C substituting for Si at the coincidence interface of B20 CoSi(001) with Ta-terminated WC-type TaN(0001), one solute atom per 1.54 nm², matched at 8:21 surface cells, rotated by 0°, TaN strained by -0.5% and -1.5% by RPBE (remark: not checked against measurements; an idealized interface, with no sites tried inside the TaN; the interface was relaxed in a higher electronic state; the solute relaxes over 1 Å off that site) → segregation energy at the most stable site, relative to a substitutional site in bulk CoSi (negative = favorable segregation) -2.34 eV